Computed values

amorphous indium-zinc oxide (1:5 In:Zn), Zn atom (neighbours O at 1.97, 1.98 and 2.01 Å; H at 1.58 Å; nearest metal Zn at 2.72 Å; 1.58 Å from the defect) at interstitial H (charge -1; as H on metal; nearest metals Zn at 1.6 Å, Zn at 1.8 Å, Zn at 2.2 Å, Zn at 3.3 Å and Zn at 3.3 Å); r²SCAN ΔSCF (remark: not checked against measurements; a learned potential made the glass; usually not the lowest form at this charge; includes a lasting rearrangement of the glass; without the cell's charged background, about 0.2 eV higher per unit of positive charge); Zn 2p BE shift vs. mean Zn BE of the defect-free film: 0.08 eV
otherwise H-covered 4H-SiC(0001) with bilayer steps, reaction GeH4(g) → GeH3* + H* (dissociative adsorption) at two neighbouring atoms of a step's edge (bare C and bare C), 2.62 nm² cell; RPBE//r²SCAN+rVV10 (remark: not checked against measurements); adsorption energy of the reactant before it reacts (negative values mean binding): 0.13 eV; ΔE$_{rxn}$ from the separated reactants to the product: -2.89 eV